| Crystal | Symmetry | System | Functional | Remark | Result |
|---|---|---|---|---|---|
| tetragonal In1 Sb1 Te2 | I4_1/amd, No. 141 | - | r²SCAN, for the best-conducting or the mean polarisation | - | energy of the lowest plasmon for the best-conducting or the mean polarisation 15.45 eV |
| cubic Pt1 Sn1 Zn1 | F-43m, No. 216 | wavelength: 633, thickness: 10 | PBE, for the best-conducting or the mean polarisation | - | energy of the lowest plasmon for the best-conducting or the mean polarisation 13.89 eV |
| rhombohedral In2 Mo1 S2 | R3m, No. 160 | - | r²SCAN+rVV10, for the best-conducting or the mean polarisation | above a zero of ε1 at 4.22 eV that is too damped to count | energy of the lowest plasmon for the best-conducting or the mean polarisation 9.24 eV |
| orthorhombic Ga1 Mg1 Zn1 | Imm2, No. 44 | wavelength: 300, thickness: 10 | PBEsol, for the best-conducting or the mean polarisation | - | energy of the lowest plasmon for the best-conducting or the mean polarisation 12.62 eV |
| tetragonal Mg3 Ni1 Pt2 Sn3 | I-4m2, No. 119 | - | r²SCAN, for the best-conducting or the mean polarisation | above a zero of ε1 at 2.95 eV that is too damped to count | energy of the lowest plasmon for the best-conducting or the mean polarisation 14.85 eV |
| orthorhombic Ac2 Ca1 Te7 | Cmmm, No. 65 | - | r²SCAN+rVV10, for the best-conducting or the mean polarisation | - | energy of the lowest plasmon for the best-conducting or the mean polarisation 2.38 eV |
| orthorhombic Cu2 Hg1 S3 | Imm2, No. 44 | - | r²SCAN, for the best-conducting or the mean polarisation | - | energy of the lowest plasmon for the best-conducting or the mean polarisation 2.20 eV |
| orthorhombic Ca2 Hg1 N1 | Cmcm, No. 63 | - | r²SCAN+rVV10, for the best-conducting or the mean polarisation | - | energy of the lowest plasmon for the best-conducting or the mean polarisation 2.13 eV |
| rhombohedral Ag1 As2 P1 Sn6 | R-3m, No. 166 | - | r²SCAN, for the best-conducting or the mean polarisation | - | energy of the lowest plasmon for the best-conducting or the mean polarisation 15.31 eV |
| trigonal Br4 Pb3 Ti2 | P-3m1, No. 164 | - | r²SCAN, for the best-conducting or the mean polarisation | - | energy of the lowest plasmon for the best-conducting or the mean polarisation 4.43 eV |
| tetragonal Ca1 Ge3 Pd1 | I4mm, No. 107 | wavelength: 633, thickness: 10 | PBEsol, for the best-conducting or the mean polarisation | - | energy of the lowest plasmon for the best-conducting or the mean polarisation 15.06 eV |
| L12 Pd3Sn | Pm-3m | - | r²SCAN, for the best-conducting or the mean polarisation | - | energy of the lowest plasmon for the best-conducting or the mean polarisation 21.37 eV |
| Y3H4Cl2 | P-3m1 | wavelength: 633, thickness: 10 | PBE, for the best-conducting or the mean polarisation | - | energy of the lowest plasmon for the best-conducting or the mean polarisation 11.81 eV; photon energy at which transitions between bands give an ε2 of 1 for the best-conducting or the mean polarisation 0.61 eV |
| hexagonal In3 Se2 Ta1 | P-6m2, No. 187 | wavelength: 633, thickness: 10 | PBEsol, for the best-conducting or the mean polarisation | - | energy of the lowest plasmon for the best-conducting or the mean polarisation 13.88 eV |
| Ca2MgCd2 | I4/mmm | - | r²SCAN, for the best-conducting or the mean polarisation | - | energy of the lowest plasmon for the best-conducting or the mean polarisation 8.84 eV |
| trigonal Ag1 Te2 | P-3m1, No. 164 | - | r²SCAN+rVV10, for the best-conducting or the mean polarisation | - | energy of the lowest plasmon for the best-conducting or the mean polarisation 15.83 eV |